Calculated properties

Crystal  Space group  System  Method  Remark  Result
wurtzite zinc monoxide  P6₃mc, hexagonal  Ir_Zn defect, charge +1, spin 1, about Cs symmetry, nucleus: O with 4 Zn at 1.96 to 1.97 Å, 5.11 Å from the atom with the most spin, mean of 2 alike  PBEsol on HSE06 geometries  -  a_iso(¹⁷O) -6.19 MHz; ¹⁷O anisotropic HFCC A_aniso (A∥ = A_iso + 2A_aniso) -0.63 MHz; oxygen-17 quadrupole coupling constant (QCC) -0.14 MHz; net unpaired spin inside the atomic Voronoi polyhedron 0.009 electrons
a-HfO₂-coated a-InGaZnO₄  -  Hf atom (bonded to 8 O at 1.99 to 2.49 Å; 2.0 Å from the defect's centre; 5.3 Å into the amorphous HfO2 from the interface) at an O vacancy (charge +2; 3.7 Å into the amorphous HfO2 from the interface) in a stack  HSE  one small model of the interface; includes a wider rearrangement of the stack  q_IAO(Hf) in the ground state 1.54 e